First-principles data

gaseous GaH3(thf), name: trihydrido(tetrahydrofuran)gallium by binary-encounter-Bethe (BEB) theory on G0W0 levels//ωB97X-D3(BJ) (remark: not checked against measurements) -> electron energy at the peak of the ionization cross section 76 eV
α-Al2O3 (R-3c), Mg on Al's site next to Zr on Al's site, charge +1, spin 1/2, about C1 symmetry, nucleus: O with 3 Al at 1.84 to 2.02 Å and 1 Mg at 2.37 Å, with the most spin by r²SCAN on HSE06 geometries (remark: in a test radical the isotropic part was over 25% off the all-electron value) -> isotropic ¹⁷O hyperfine coupling a -74.1 MHz, axial ¹⁷O hyperfine coupling b (A∥ = a + 2b) -83.4 MHz
AlH3 adsorbed on the (100) facet of NiAl with Al as the terminating layer by detailed balance with unit sticking on rev-vdW-DF2 (remark: this method missed its lab check on binding energies) -> log10 of the desorption rate constant in s⁻¹ (200 °C) -12.9, log10 of the desorption rate constant in s⁻¹ (300 °C) -7.7, log10 of the desorption rate constant in s⁻¹ (400 °C) -4.0
amorphous In-Ga-O with In:Ga = 3:1, In atom (bonded to 4 O; 3.60 Å from the defect) at an O vacancy holding one H (charge -1; as H on metal; the missing O was bonded to 3 In and 1 Ga; nearest metals In at 2.1 Å, In at 2.2 Å, Ga at 2.5 Å, In at 2.7 Å and In at 3.6 Å) by r2SCAN (remark: such values missed their lab check, which had only other elements; a learned potential made the glass; it may ionize in a larger cell; metals trap two of the electrons, and in HSE06 such forms are almost never as stable as charge +1) -> quadrupole coupling C_Q of ¹¹⁵In 227 MHz, field-gradient asymmetry η 0.48
Ta2C (P-3m1), Sb on C's site, rich limits set by the pure elements or spontaneous vacancies, ignoring other compounds by r2SCAN (remark: not checked against measurements) -> solution energy (Ta-rich, Sb from bulk Sb) 6.96 eV, solution energy (C-rich, Sb from bulk Sb) 9.15 eV
dissociation of adsorbed SiH3N(CH3)2 into adsorbed SiH2N(CH3)2 and H on Br-covered, Si-terminated tetragonal MoSi2(112) (6.5 Br nm⁻²), 1.24 nm² surface supercell by harmonic transition-state theory on rev-vdW-DF2 (remark: this method missed its lab check on clean surfaces' barriers; the layer has a lower arrangement that the search missed; the surface itself rearranges; may be too fast, as any rise to the separated fragments isn't counted) -> log10 of the reaction probability per collision from the gas (300 °C, if the layer doesn't block it) -10.2
amorphous In-Ga oxide (In:Ga = 1:5), O atom (bonded to 3 Ga; 3.25 Å from the defect) at an O vacancy holding one H (charge +1; as H on metal; the missing O was bonded to 1 In and 2 Ga; nearest metals Ga at 1.6 Å, In at 2.3 Å, Ga at 2.7 Å, Ga at 2.9 Å and Ga at 3.2 Å) by HSE06 on r²SCAN geometries (remark: such values missed their lab check; a learned potential made the glass; includes a lasting rearrangement of the glass) -> quadrupole coupling C_Q of ¹⁷O 6.16 MHz
wurtzite ZnO with Li on 25% of the cation sites and Al on 25% of the cation sites, stress-free, one quasi-random Zn24Li12Al12O48 cell, lowest unconstrained path found for polarization reversal in 48 formula units by HSE06 on r²SCAN+rVV10 geometries -> calculated band gap (at the transition state) 2.66 eV